Crystal & Symmetry & measured & Functional & Remark & Result \\
\hline
TiO$_2$(112) (I4$_1$/amd) deposited on BaSb$_2$O$_6$(10-12) (P-31m), coincidence cell 2 & - & - & r2SCAN+rVV10 with HSE06 band edges & - & valence band offset ΔE$_v$ (positive if lower in the substrate) 0.829 eV; conduction band offset ΔE$_c$ (positive if lower in the substrate) -0.443 eV \\
I4/mmm MoSi2(101) on C2/m AlNbO4(001) & - & - & r2SCAN+rVV10 & this method failed a lab check: work of separation & work of separation W$_{sep}$ 0.450 J m⁻² \\
CdTe(110) (F-43m)/BaSe(100) (Fm-3m) stack, coincidence cell 2 & - & - & r2SCAN+rVV10 & - & work of separation W$_{sep}$ 0.293 J m⁻²; shortest nearest-neighbor distance across the interface 2.72 Å; interfacial dipole shift 0.915 eV \\
YCu$_5$(0001) (P6/mmm)/Mg$_3$Sb$_2$(01-11) (P-3m1) stack, coincidence cell 2 & - & - & r2SCAN+rVV10 & this method failed a lab check: work of separation & work of separation W$_{sep}$ 1.99 J m⁻² \\
CsCl(110) (Pm-3m) deposited on CsPbCl$_3$(110) (Pm-3m) & - & - & r2SCAN+rVV10 with HSE06 band edges & - & valence band offset ΔE$_v$ (positive if lower in the substrate) -2.01 eV; conduction band offset ΔE$_c$ (positive if lower in the substrate) 3.03 eV \\
NaCl-type HgO(111) slab & - & - & r2SCAN+rVV10 & - & workfunction 5.89 eV \\
GaAs(110) (F-43m)/Bi$_2$OS$_2$(001) (P4/nmm) stack, coincidence cell 2 & - & - & r2SCAN+rVV10 & - & work of separation W$_{sep}$ 0.462 J m⁻²; shortest nearest-neighbor distance across the interface 2.48 Å; interfacial dipole shift 0.220 eV \\
TaSi2 on InGaAs2(001) & - & - & r2SCAN with HSE06 band edges & this method failed a lab check: a barrier's change between two contacts on one III–V crystal; this method failed a lab check: a barrier's change between two nitrides or other such compounds on Si or Ge & barrier height Φ$_{Bn}$ -0.105 eV; barrier height Φ$_{Bp}$ 0.624 eV \\
Cmcm LaRh(111) on I-42d CdSnAs2(110) & - & - & r2SCAN+rVV10 & this method failed a lab check: work of separation & work of separation W$_{sep}$ 1.96 J m⁻² \\
film of Na on GaP(001) & - & - & DFT-r2SCAN & - & interfacial energy -0.0696 J m⁻² \\
ZrO$_2$(110) (P2$_1$/c)/Sc$_2$Si$_2$O$_7$(110) (C2/m) stack & - & - & r2SCAN+rVV10 & - & work of separation W$_{sep}$ 1.60 J m⁻²; shortest nearest-neighbor distance across the interface 2.06 Å; interfacial dipole shift -1.16 eV \\
NaF(100) (Fm-3m)/Sc$_2$Si$_2$O$_7$(110) (C2/m) stack & - & - & r2SCAN+rVV10 & - & work of separation W$_{sep}$ 0.815 J m⁻²; shortest nearest-neighbor distance across the interface 2.19 Å; interfacial dipole shift -2.00 eV \\
Au(111) (Fm-3m) contact to CaF$_2$(111) (Fm-3m) & - & - & r2SCAN+rVV10 with HSE06 band edges & this method failed a lab check: a barrier's change between two metals on one substrate & barrier height Φ$_{Bn}$ 4.57 eV; barrier height Φ$_{Bp}$ 4.92 eV \\
Hg$_7$CdGa$_{16}$O$_{32}$ & P-43m, no. 215 & - & DFT-HSE06 & - & calculated E$_g$ 2.31 eV \\
GaN/AlN, (10−10) orientation, at the in-plane lattice constant of Al$_{0.6875}$Ga$_{0.3125}$N & - & the interface of AlN with GaN (wurtzite): valence band offset = 0.7 eV (GaN's edge is the higher, X-ray photoemission) & HSE06 + spin-orbit coupling & this method failed a lab check: barrier for holes & valence band offset ΔE$_v$ (positive if lower in the second layer) 0.920 eV \\
amorphous AlLaO3 on 4H-SiC & - & - & r2SCAN with hybrid band edges & a learned potential made the glass; this method failed a lab check: barrier for electrons & electron tunneling barrier 0.792 eV \\